{"compound": "Al2CuCa", "space_group": "R-3m", "method": "r²SCAN", "ΔEf [eV/atom]": -0.3}
{"compound": "NiLa4N", "space_group": "Cmcm", "method": "r²SCAN", "ΔEf [eV/atom]": -0.6}
{"compound": "InCuLu", "space_group": "P-62m", "method": "r²SCAN", "ΔEf [eV/atom]": -0.5}
{"compound": "PbBe2Pt3", "space_group": "P6/mmm", "method": "PBE", "ΔEf [eV/atom]": -0.4}
{"compound": "Li9Rh11Ga24", "space_group": "C2/m", "method": "r²SCAN", "ΔEf [eV/atom]": -0.5}
{"compound": "rocksaline WMgN2", "method": "r²SCAN", "ΔEf [eV/atom]": -1.1}
{"compound": "Pd2YBa", "space_group": "Pmmn", "method": "r²SCAN", "ΔEf [eV/atom]": -0.7}
{"compound": "Rh6Ge4Bi", "space_group": "P-6m2", "method": "PBE", "ΔEf [eV/atom]": -0.4}
{"compound": "beta-copper(I) iodide", "space_group": "P-3m1", "method": "HSE06+D3", "ΔEf [eV/atom]": -0.3, "measured": "CuI (F-43m): formation enthalpy -67.8 kJ/mol (298.15 K)"}
{"compound": "Bi2Ca2Ra2O", "space_group": "I4/mmm", "method": "r²SCAN+rVV10", "ΔEf [eV/atom]": -1.7}
{"compound": "ThTeF2", "space_group": "P4/nmm", "method": "r²SCAN+D4", "ΔEf [eV/atom]": -3.3}
{"compound": "TlMgCl3", "space_group": "R-3", "method": "r²SCAN+rVV10", "ΔEf [eV/atom]": -1.8}